{"compound": "zinc blende GaP", "space_group": "F4̄3m", "system": "S–H complex (S_P–Hᵢ), most favourable atomic arrangement for each defect charge", "method": "HSE06", "remark": "the pair may not be bound; not checked against measurements", "(0/+2) charge transition level above the VBM [eV]": 0.63, "pressure coefficient of ε(+2/0) − EV [meV/GPa]": -27, "d(EC − ET)/dp, +2/0 level [meV/GPa]": 8}
{"compound": "Q³ α-cristobalite SiO₂(101) surface (4.9 SiOH nm⁻²)", "system": "band of the skeletal bend at N bonded to two C and Mo (mixed with the Mo-N stretch of N bonded to two C and Mo; one mode per cell) at the reacting site after the step O-H* + Mo(NtBu)2(NMe2)2 → O-Mo(NtBu)2(NMe2)* + HNMe2, 1.6 nm² supercell", "method": "r2SCAN+rVV10", "remark": "not checked against measurements; the product may have lower forms", "infrared intensity per cell for polarization perpendicular to the surface [km/mol]": 0.1}
{"compound": "scandium-doped ZrO₂ in the polar Pca2_1 phase, Sc on 12.5% of cation sites with compensating V_O on 3.12% of O sites", "system": "+2% biaxial strain relative to the polar phase's (001) plane, lowest-energy orientation for this phase, one Zr₂₈Sc₄O₆₂ SQS cell", "method": "r²SCAN", "remark": "not checked against measurements", "short lattice constant of the pseudocubic cell [Å]": 5.021, "intermediate pseudocubic lattice parameter [Å]": 5.175, "max(apc, bpc, cpc) [Å]": 5.356}
{"compound": "O-covered Ir(111) (0.25 ML, fcc sites, 2×2)", "system": "I atom (bonded to Ti) of intact adsorbed TiI4, surface coverage 0.98 nm⁻²", "method": "r2SCAN on r2SCAN+rVV10 geometries", "remark": "at best metastable, as a reacted form is lower; a bond of the surface opens", "ground-state q_Bader(I) [e]": -0.49, "atoms-in-molecules (AIM) charge on I with the core vacancy present and its charge counted [e]": 0.03, "increase in the adsorbate's Bader electron population with the core hole (an overestimate of the charge transfer)": 0.85}
{"compound": "β-Si3N4(0001) with 6.0 NH2 and 6.0 NH per nm²", "system": "band of the wag of NH2 bonded to Hf and Si (the higher in wavenumber of 2 such; one mode per cell) at the reacting site after the step N-H* + N-Hf(NH2)3* → (N)2Hf(NH2)2* + NH3 (earlier: HfCl4 binds at N-H and loses Cl as HCl, then NH3 replaces the grafted group's Cl with NH2, releasing HCl (three times)), 1.5 nm² cell", "method": "GGA-PBEsol", "remark": "not checked against measurements; the product may have lower forms; rough, from few k-points", "in-plane IR intensity per cell (x + y) [km/mol]": 370}
{"compound": "alpha-Al2O3", "space_group": "R-3c", "system": "C on O's site next to Cl on O's site, charge 0, spin 1/2, about C1 symmetry, nucleus: Al with 3 O at 1.76 to 1.87 Å, 1 C at 1.97 Å and 1 Cl at 2.19 Å, 1.97 Å from the atom with the most spin", "method": "PBEsol on HSE06 geometries", "remark": "the isotropic part lacks core polarization", "²⁷Al isotropic hyperfine coupling constant [MHz]": 37.6, "b(²⁷Al) = (A∥ − A_iso)/2 [MHz]": 4.71}
{"compound": "equilibrium [Mn(H₂O)₆]³⁺ + C₂H₄O₇P₂⁴⁻ ⇌ [Mn(C₂H₅O₇P₂)(OH)(H₂O)₃]⁻ + 2 H₂O in aqueous solution", "system": "ligand, in any protonation state: 1-hydroxyethane-1,1-diphosphonate", "method": "PBE0-D3(BJ)/SMD//B3LYP-D4 with no outer waters", "remark": "the same calculation in ωB97M-V/SMD missed its lab check; the method's mean absolute error on like measurements is 10.0 log units", "log K for binding at 25 °C": 62.3}
{"compound": "a-In₂O₃", "system": "O atom (bonded to 3 In at 2.06 to 2.14 Å) (the higher in coupling of 2 such), quenched structure 6, no defects", "method": "HSE06 on r2SCAN geometries", "remark": "such values missed their lab check; a learned potential made the glass", "C_Q(¹⁷O) [MHz]": 5.48}
{"compound": "GaF3(01-12) with one added GaF3 unit", "system": "reaction Ga(OCH3)* + 2 F* → GaF2(OCH3)(g) at the added Ga atom (originally bonded to 6 F), 2.01 nm² cell", "method": "rev-vdW-DF2//r2SCAN+rVV10", "remark": "not checked against measurements; a state may be metastable", "energy change on desorption of the etch product [eV]": 2.75}
{"compound": "Si/Ti co-substituted Pca2₁ ZrO₂ (Si on 3.12% of cation sites, Ti on 3.12% of cation sites)", "system": "stress-free, single Zr₃₀SiTiO₆₄ special quasirandom structure, collective polarization reversal through the Pbcm intermediate with oxygen crossing the cation planes", "method": "GGA-PBEsol", "remark": "the same calculation in r2SCAN+rVV10 missed its lab check; the polar phase is strongly distorted; real films switch at far lower fields", "Ec,int from the path's maximum slope, forward direction [MV/cm]": 26.0, "intrinsic Ec from the steepest slope of the path (backward) [MV/cm]": 13.6}
{"compound": "ordered Hf₀.₅Zr₀.₅O₂", "space_group": "Pc", "system": "O–O complex (Oᵢ–Oᵢ), polar orthorhombic phase, Hf and Zr in alternate (001) planes, charge 0, at a 3-fold site of O, C1 symmetry, atom: one of the defect's two O, with 1 O, 2 Zr and 1 Hf as neighbours", "method": "r²SCAN", "remark": "the structure may be metastable in r2SCAN", "largest eigenvalue of the on-site force-constant matrix (all other atoms held fixed) [eV/Å²]": 28.7, "middle eigenvalue of the on-site force-constant matrix with all other atoms held fixed [eV/Å²]": 17.8, "on-site force constant along the softest direction (all other atoms fixed) [eV/Å²]": 4.32}
{"compound": "a-In-Ga-O (cation ratio In:Ga = 1:5)", "system": "O atom (bonded to 1 In and 2 Ga; to 2 In and 2 Ga without the defect; 3.22 Å from the defect) at an O vacancy (charge +2; the missing O was bonded to 3 Ga; nearest metals Ga at 2.1 Å, Ga at 2.5 Å, Ga at 2.8 Å, Ga at 3.1 Å and Ga at 3.2 Å)", "method": "r²SCAN", "remark": "not checked against measurements; a learned potential made the glass; without the cell's charged background, about 0.2 eV higher per unit of positive charge; with the core hole its sign may differ", "O 1s binding energy shift without final-state effects, relative to the O average in the defect-free film [eV]": 0.20, "O 1s binding energy shift without final-state effects, relative to the same atom in the absence of the defect [eV]": 0.03}
{"compound": "MgO", "space_group": "Fm3̄m", "system": "substitutional Re on the Mg site, total magnetic moment 3 μB for q = +2 and 2 μB for q = +1", "method": "HSE06", "ΔQ (+2/+1) [amu^½ Å]": 1.06, "maximum atomic displacement between charge states +2 and +1 [Å]": 0.10}
{"compound": "a-Ga-Zn-O (cation ratio Ga:Zn = 1:2)", "system": "O atom (bonded to 2 Ga and 2 Zn; 2.74 Å from the defect) at an O vacancy holding one H (charge +1; as H on metal; the missing O was bonded to 3 Ga; nearest metals Ga at 1.8 Å, Ga at 1.9 Å, Ga at 2.5 Å, Zn at 3.4 Å and Zn at 3.6 Å)", "method": "HSE06 on r2SCAN geometries", "remark": "such values missed their lab check; a learned potential made the glass; includes a lasting rearrangement of the glass", "C_Q(¹⁷O) [MHz]": -3.50}
{"compound": "MoC", "space_group": "P6̄m2", "system": "Ir interstitial migration", "method": "optB86b-vdW on r2SCAN geometries", "remark": "not checked against measurements", "Em in the (001) plane [eV]": 1.10, "upper bound on the barrier to 3D long-range migration, Em [eV]": 3.13, "solution energy at the highest saddle point, relative to bulk Ir [eV]": 10.60, "relative energy of the true interstitial configuration, referenced to the most stable configuration with the atom on a host site [eV]": 0.46, "Em for the direct interstitial mechanism, solute never residing on a host site [eV]": 4.50}
{"compound": "a-In-Zn-O (cation ratio In:Zn = 1:1)", "system": "Zn atom (bonded to 4 O; 3.72 Å from the defect) at an O vacancy (charge +2; the missing O was bonded to 4 In; nearest metals In at 1.7 Å, In at 2.5 Å, In at 2.7 Å, In at 2.7 Å and Zn at 3.5 Å)", "method": "r²SCAN", "remark": "such values missed their lab check; a learned potential made the glass; the structure isn't a minimum in HSE06", "C_Q (e²qQ/h) of ⁶⁷Zn [MHz]": -28.6, "electric-field-gradient (EFG) asymmetry η": 0.57}
{"compound": "wurtzite AlN", "space_group": "P63mc", "system": "O on N's site next to O on N's site, charge +1, spin 1/2, about Cs symmetry, nucleus: Al with 3 N at 1.85 to 1.88 Å and 1 O at 1.87 Å, 3.21 Å from the atom with the most spin, mean of 2 alike", "method": "HSE06", "remark": "this charge is never the stable one; the isotropic part lacks core polarization", "principal ²⁷Al hyperfine coupling of smallest magnitude [MHz]": 24.5, "intermediate-magnitude principal component of A(²⁷Al) [MHz]": 24.9, "principal ²⁷Al hyperfine coupling of largest magnitude [MHz]": 30.0}
{"compound": "added carbon atom in amorphous TiN", "system": "one simulation cell, preferred (lowest-energy) site, with Ti at 2.00, 2.11, 2.12, 2.16, 2.51 Å, ZPE neglected", "method": "r²SCAN", "remark": "not checked against measurements; a site's energy may be too low, if the glass itself settled; a most stable site has a host atom moved to another place, and a lower one may have been missed; a learned potential made the glass", "per-atom solution energy at the ground-state site, relative to diamond [eV]": -0.65}
{"compound": "HfO₂", "space_group": "Pca2₁", "system": "Sr–Y complex (Sr_Hf–Y_Hf), most favourable atomic arrangement for each defect charge", "method": "r²SCAN", "remark": "the pair may not be bound; not checked against measurements", "relaxation volume ΔV_rel of the -3 charge state, Fermi energy at the valence band edge [Å3]": 23.9, "V_rel (q = -3, EF = CBM) [Å3]": 18.5, "strain derivative of the defect formation energy, dE_f/dε, for biaxial tension in the (001) plane, q = -3, EF at the VBM [meV/%]": -417, "dE_f/dε (uniaxial stress ∥ [100], tensile ε > 0, q = -3, EF = E_VBM) [meV/%]": -61}
{"compound": "perovskite polymorph of PbTiO₃", "system": "(111)-oriented film under 0% biaxial strain, space group Cm", "method": "GGA-PBEsol", "remark": "not checked against measurements", "calculated E_gap [eV]": 1.6}
{"compound": "a-In-Ga-O (cation ratio In:Ga = 1:2)", "system": "O atom (bonded to 2 In and 2 Ga; 2.83 Å from the defect) at interstitial H (charge +1; as a hydroxyl; nearest metals In at 2.5 Å, In at 2.5 Å, In at 2.7 Å, Ga at 2.7 Å and Ga at 2.7 Å)", "method": "HSE06 on r2SCAN geometries", "remark": "such values missed their lab check; a learned potential made the glass", "C_Q(¹⁷O) [MHz]": 3.10}
{"compound": "interstitial hydrogen near the GeO₂/Ge(111) heterointerface", "system": "5.8 Å into the amorphous GeO2 from interface 1, bonded to 1 O at charge +1, bonded to 1 O at charge -1, Fermi level at the VBM of Ge, against H2 molecules", "method": "HISS", "remark": "one site in one model; includes a wider rearrangement of the stack; its depth differs with its charge; not checked against measurements", "ΔHf (q = +1) [eV]": -0.26}
{"compound": "magnesium-doped Hf₀.₅Zr₀.₅O₂ in the polar Pca2_1 phase, Mg on 6.25% of cation sites with compensating V_O on 3.12% of O sites", "system": "(111) thin film, in-plane biaxial strain -2%, one Hf₁₅Zr₁₅Mg₂O₆₂ quasirandom supercell, homogeneous ferroelectric switching along the Pbcm path in which O²⁻ penetrates the cation planes", "method": "GGA-PBEsol", "remark": "not checked against measurements", "ferroelectric switching barrier [meV per formula unit]": 141.4, "energy difference between the reversed and initial states at fixed dopant positions [meV per formula unit]": 9.7, "spontaneous polarisation along c, taken as half the switched charge [μC cm⁻²]": 69.1}
{"compound": "bare Ge(001)-2×1", "system": "band of the antisymmetric deformation of GeH3 bonded to Ge (2 modes per cell) at the reacting site after the step GeH4(g) → GeH3* + H* (at the two atoms of one dimer (bare Ge and bare Ge)), 2.6 nm² supercell", "method": "GGA-PBEsol", "remark": "not checked against measurements; the product may have lower forms", "infrared intensity per cell for polarization perpendicular to the surface [km/mol]": 2.0}
{"compound": "bare InP(110)", "system": "surface In atom (bonded to 3 P, and to O of the adsorbate; 0.5 Å below the adsorbate-free surface's top heavy atom; one of 2 alike) beside intact adsorbed MoO2Cl2, coverage 0.68 per nm²", "method": "r2SCAN+rVV10", "shortest In–P bond [Å]": 2.52, "In-P bond length (max) [Å]": 2.54, "In–O(ads) bond length [Å]": 2.36}
{"compound": "hexagonal GaN", "system": "B–Mn complex (B_Ga–Mn_Ga), charge -1, spin 5/2, about C1 symmetry, nucleus: Ga with 4 N at 1.90 to 1.97 Å, 3.2 Å from the atom with the most spin", "method": "PBEsol on HSE06 geometries", "remark": "the isotropic part lacks core polarization", "isotropic hf interaction constant a of ⁶⁹Ga [MHz]": 10.5, "dipolar hyperfine coupling T(⁶⁹Ga) (A∥ = A_iso + 2T) [MHz]": 0.56}
{"compound": "the reaction Ti(N(CH3)2)4* → Ti(CH3NCH2)(N(CH3)2)3* + H* on Si-terminated C54-TiSi2(111) precovered with 3.9 N(CH3)2 per nm²", "system": "1.82 nm² cell", "method": "RPBE//rev-vdW-DF2", "remark": "the search may have missed a lower arrangement of the layer; the reactant is unbound in this method, so this means little", "activation barrier relative to the adsorbed reactant [eV]": 1.74}
{"compound": "HfO2/SiO2 on Si0.75Ge0.25(001) strained to Si", "system": "Si atom (bonded to 2 Si at 2.31 to 2.35 Å and 1 Ge at 2.40 Å; 2.4 Å from the defect's centre; 1.7 Å into the Si0.75Ge0.25 from the Si0.75Ge0.25/SiO2 interface at the channel's upper face) at a Si vacancy with added 3 H (charge -1; 3.2 Å into the Si0.75Ge0.25 from the Si0.75Ge0.25/SiO2 interface at the channel's upper face) in a stack", "method": "PBEsol ΔSCF on HSE06 geometries", "remark": "atoms' shifts narrowly missed their lab check; one small model of the interface; the alloy is an ordered stand-in; the frozen core made Si's shifts 12% too large in test molecules", "Si 2p binding energy minus its average over interior sites of the Si₀.₇₅Ge₀.₂₅ without the defect [eV]": -1.24, "Si 2p binding energy shift due to initial-state effects, relative to the line averaged over the Si₀.₇₅Ge₀.₂₅ interior before the defect is introduced [eV]": -1.30, "contribution of final-state effects to the silicon 2p XPS peak shift from the mean position inside the Si₀.₇₅Ge₀.₂₅ without the defect [eV]": 0.06}
{"compound": "Mo₂C", "space_group": "Pbcn", "system": "K diffusion by exchange with a vacancy, substituting for Mo, with an Mo vacancy partner, cell setting a < c < b", "method": "r²SCAN", "net atomic charge of K from Bader analysis, lowest-energy state [e]": 0.62, "local magnetic moment on K in the most stable configuration [μ_B]": 0, "defect relaxation volume in the ground state [Å3]": 1.6, "shortest K–C interatomic distance in the most stable configuration [Å]": 2.63, "shortest K–Mo interatomic distance in the most stable configuration [Å]": 2.73}
{"compound": "amorphous In-Ga-Zn oxide (In:Ga:Zn = 1:4:1)", "system": "O atom (bonded to 1 In and 2 Ga; 3.28 Å from the defect) at an O vacancy holding one H (charge -1; as H on metal; the missing O was bonded to 2 Ga and 1 Zn; nearest metals Zn at 1.6 Å, Ga at 1.7 Å, Ga at 1.9 Å, Ga at 3.2 Å and Ga at 3.2 Å)", "method": "r²SCAN", "remark": "not checked against measurements; a learned potential made the glass; metals trap two of the electrons, and in HSE06 such forms are almost never as stable as charge +1; without the cell's charged background, about 0.2 eV higher per unit of positive charge; with the core hole its sign may differ", "O 1s binding energy shift without final-state effects, relative to the O average in the defect-free film [eV]": -0.67, "O 1s binding energy shift without final-state effects, relative to the same atom in the absence of the defect [eV]": -0.02}
{"compound": "wurtzite BeO", "system": "substitutional Rh on the Be site", "method": "DD-RSH-CAM", "dNN(Rh–O) at q = +3 [Å]": 1.78, "Rh dopant offset from the lattice site at q = +3 [Å]": 0.27, "dNN(Rh–O) at q = +2 [Å]": 1.85, "Rh dopant offset from the lattice site at q = +2 [Å]": 0.28, "dNN(Rh–O) at q = +1 [Å]": 1.94, "Rh dopant offset from the lattice site at q = +1 [Å]": 0.21}
{"compound": "ordered Ga₀.₅Al₀.₅Sb", "space_group": "P4̄m2", "system": "substitutional Ti on the Ga site, ordered compound, μi set to the pure elements", "method": "r2SCAN+rVV10 with HSE06 band edges", "remark": "not checked against measurements", "formation energy for EF in the middle of the band gap [eV]": 0.89, "thermodynamically stable charge state at EF = E_VBM + Eg/2 [e]": 0.00}